Computed values

r²SCAN run on RuRh2 (space group I4/mmm) finished: electrons per atom (filled shells, Ru 4d) = 7.1, band centre from the Fermi level (filled shells, Ru 4d) = -3.28 eV, electrons per atom (filled shells, Rh 4d) = 8.1, band centre from the Fermi level (filled shells, Rh 4d) = -3.15 eV
r2SCAN+rVV10 run on RbSrPS4 (space group P21/m, No. 11) finished: electrons per atom (filled shells, Rb 4p) = 6.0, band centre from the valence band top (filled shells, Rb 4p) = -10.02 eV, electrons per atom (filled shells, P 3p) = 2.8, electrons per atom (filled shells, S 3p) = 4.9, band centre from the valence band top (filled shells, S 3p) = -1.90 eV
r²SCAN run on Ti5MoMn6 (space group Immm) finished: electrons per atom (filled shells, Ti 3d) = 2.9, band centre from the Fermi level (filled shells, Ti 3d) = -1.80 eV, electrons per atom (filled shells, Mo 4d) = 5.3, band centre from the Fermi level (filled shells, Mo 4d) = -2.93 eV, electrons per atom (filled shells, Mn 3d) = 5.9, band centre from the Fermi level (filled shells, Mn 3d) = -1.78 eV
r²SCAN run on LaCu2Al5 (space group Immm, No. 71) finished: electrons per atom (filled shells, La 5d) = 2.3, band centre from the Fermi level (filled shells, La 5d) = -2.49 eV, electrons per atom (filled shells, La 4f) = 0.2, band centre from the Fermi level (filled shells, La 4f) = -1.65 eV, electrons per atom (filled shells, Cu 3d) = 9.7, band centre from the Fermi level (filled shells, Cu 3d) = -4.28 eV
r²SCAN run on Sr2YHfO6 (space group P21/c, No. 14) finished: electrons per atom (filled shells, Y 4d) = 1.2, band centre from the Fermi level (filled shells, Y 4d) = -2.02 eV, electrons per atom (filled shells, Hf 5d) = 1.7, band centre from the Fermi level (filled shells, Hf 5d) = -2.44 eV, electrons per atom (filled shells, O 2p) = 5.0, band centre from the Fermi level (filled shells, O 2p) = -1.41 eV
r2SCAN+rVV10 run on CsPdHBr6 (space group P-1) finished: electrons per atom (filled shells, Br 4p) = 5.3, band centre from the valence band top (filled shells, Br 4p) = -1.85 eV
r²SCAN run on Sr3PtSn2 (space group Pnma, No. 62) finished: electrons per atom (filled shells, Pt 5d) = 9.3, band centre from the Fermi level (filled shells, Pt 5d) = -2.98 eV, electrons per atom (filled shells, Sn 5s) = 1.7, band centre from the Fermi level (filled shells, Sn 5s) = -7.05 eV, electrons per atom (filled shells, Sn 5p) = 3.8, band centre from the Fermi level (filled shells, Sn 5p) = -1.53 eV
r2SCAN+rVV10 run on Sr2GeSb2 (space group P21/c, No. 14) finished: electrons per atom (filled shells, Ge 4s) = 1.5, band centre from the valence band top (filled shells, Ge 4s) = -8.83 eV, electrons per atom (filled shells, Ge 4p) = 2.9, electrons per atom (filled shells, Sb 5s) = 1.7, band centre from the valence band top (filled shells, Sb 5s) = -8.66 eV, electrons per atom (filled shells, Sb 5p) = 4.3